First-principles data

1. MnInAlTe₄ (I4̄, no. 82): r2SCAN+rVV10 elastic stiffness constant C16 -0.1 GPa
2. HfZr₃Bi₂As₂ (P3m1, no. 156): r²SCAN elastic stiffness constant C11 159 GPa, elastic stiffness constant C12 72.3 GPa, elastic stiffness constant C13 84.7 GPa, elastic stiffness constant C33 175 GPa, elastic stiffness constant C44 98.4 GPa, elastic stiffness constant C14 -0.5 GPa
3. GdMg (P4/mmm, no. 123): r²SCAN elastic stiffness constant C11 52.9 GPa, elastic stiffness constant C12 35.5 GPa, elastic stiffness constant C13 31.3 GPa, elastic stiffness constant C33 68.4 GPa, elastic stiffness constant C44 40.2 GPa, elastic stiffness constant C66 40.7 GPa
4. BaPt₂Ga₂ (P2₁/c, no. 14): r²SCAN elastic stiffness constant C11 133 GPa, elastic stiffness constant C12 71.6 GPa, elastic stiffness constant C13 66.3 GPa, elastic stiffness constant C22 85.3 GPa, elastic stiffness constant C23 65.7 GPa, elastic stiffness constant C33 109 GPa